First-principles data

(112̄0)-oriented Sn₃SeTe₂ surface [P3̄m1], film thickness 8.7 Å; HSE06@PBE; theoretical band gap 0.81 eV
Te₂MoO₉ [P3̄m1]; DFT (PBE) (remark: doubtful); theoretical band gap 0.23 eV
InGaSbAs [R3m]; DFT-LDA; theoretical band gap 0.00 eV
(001)-oriented ordered Mg₀.₆Zn₀.₄O surface [Immm], film thickness 15.0 Å; r2SCAN meta-GGA; theoretical band gap 1.84 eV
NbMoS₂Se₂, two-dimensional crystal; r2SCAN meta-GGA; theoretical band gap 0.00 eV
hafnium tin oxide (HfSnO₄) [P2₁/m], (010) surface, film thickness 3.5 Å; PBE0@PBE; theoretical band gap 5.22 eV
(101̄0)-oriented 2H-SiC surface, H-terminated 10.7 Å slab; HSE06@PBE; theoretical band gap 3.75 eV; vs measured: bulk SiC (2H, P63mc): band gap 3.3 eV (298 K, indirect, approximate)
InTeI [P21/c]; r2SCAN+D3(BJ); theoretical band gap 1.99 eV